First-principles data

Sc adatom on Al-terminated L12 Al3Sc(110), ideal cut, lowest-energy termination; r2SCAN + transition-state theory with r2SCAN vibrations (remark: this method missed its lab check on pure metals' adatoms; its lowest form is Sc on Al's site plus Al adatom; uses lower magnetic states in which it wasn't relaxed); log10 D of the defect itself, not weighted by its concentration, in cm²/s at 300 °C across [001] -11.3; log10 of the surface mass-transport diffusivity δD (cm³/s) at 100 °C across [001], stoichiometric crystal -33.8; log10 of the surface mass-transport diffusivity δD (cm³/s) at 300 °C across [001], stoichiometric crystal -25.2; log10 of the surface mass-transport diffusivity δD (cm³/s) at 400 °C across [001], stoichiometric crystal -22.8
InGaZnO4 (amorphous, low density, 5.53 g/cm³), Ga atom (bonded to 4 O; 3.21 Å from the defect) at an O vacancy (charge +2; the missing O was bonded to 2 In and 1 Ga; nearest metals In at 2.1 Å, In at 2.5 Å, Ga at 2.6 Å, Ga at 3.2 Å and Zn at 3.6 Å); r2SCAN meta-GGA (remark: not checked against measurements; a learned potential made the glass; includes a lasting rearrangement of the glass; without the cell's charged background, about 0.2 eV higher per unit of positive charge; with the core hole its sign may differ); Ga 1s binding energy shift in the initial-state approximation, relative to the Ga mean in the pristine film 0.18 eV; initial-state Ga 1s core-level binding energy shift relative to the same atom in the defect-free structure -0.03 eV
a-SiO2 surface model carrying 1.4 free OH per square nanometre, one impact of a neutral 35 eV Ar atom, incident along the normal, aimed at a point 0.1 Å from the highest Si atom, on a line that passes 1.28 Å from O at the top and 1.96 Å from H 0.1 Å above the top, slab at 0 K, depths below the host's highest atom, negative above it; r2SCAN molecular dynamics (remark: one trajectory, not a mean; a learned potential made the glass); projectile depth position (t = 1 fs) -3.07 angstrom; projectile depth position (t = 6 fs) -2.42 angstrom; projectile depth position (t = 11 fs) -1.78 angstrom; projectile depth position (t = 16.3 fs) -1.13 angstrom; projectile depth position (t = 22.5 fs) -0.51 angstrom; projectile depth position (t = 24 fs) -0.40 angstrom
a 5-atom Cu cluster on Rh(111), lowest heaped or upright form; DFT (PBEsol); closest Cu···Cu contact within the cluster 2.39 angstrom; minimum distance to surface Rh atoms 2.45 angstrom; Bader net charge on the supported cluster (positive = electron-deficient) 0.46 e; cluster net spin magnetic moment from Hirshfeld analysis 0.0 μ_B; adhesion energy from a single-point free-cluster reference at the supported geometry (positive if bound) 9.08 eV